Calculated properties

Q: What does r²SCAN+rVV10 give for a free-standing (111) slab of polar orthorhombic (Pca21) HfO₂ with 5 cation layers (polar axis ∥ c, double-sided H₂O adsorption at 1 per 45 Å² per face) (remark: the same calculation in HSE06 missed its lab check; sensitive to the arrangement of H; the k-mesh can miss a band edge)?
A: The ionisation energy (from the bulk band edge, polarization's positive face) is 6.30 eV and the ionisation energy (from the bulk band edge, polarization's negative face) is 8.35 eV.

Q: What does r²SCAN+rVV10 give for a free-standing (001) slab of polar orthorhombic (Pca21) Hf₀.₅Zr₀.₅O₂ with 6 cation layers (P ∥ c, alternating Hf/Zr planes, 1 H₂O(ads) per face and 1 H⁺ moved (P+ face → P− face) per 26 Å²) (remark: the same calculation in HSE06 missed its lab check; sensitive to the arrangement of H; the k-mesh can miss a band edge)?
A: The ionisation energy (from the bulk band edge, polarization's positive face) is 6.86 eV and the ionisation energy (from the bulk band edge, polarization's negative face) is 5.76 eV.

Task: estimate the r²SCAN+rVV10 result for a free-standing (001) slab of polar orthorhombic (Pca21) ZrO₂ with 3 cation layers (P_s along c, 1 × (OH⁻ on the + face, H⁺ on the − face) adsorbed per cell of area 27 Å²) (remark: the same calculation in HSE06 missed its lab check; sensitive to the arrangement of H; the k-mesh can miss a band edge).
Answer: ionisation energy (from the bulk band edge, polarization's positive face) 6.88 eV and ionisation energy (from the bulk band edge, polarization's negative face) 7.13 eV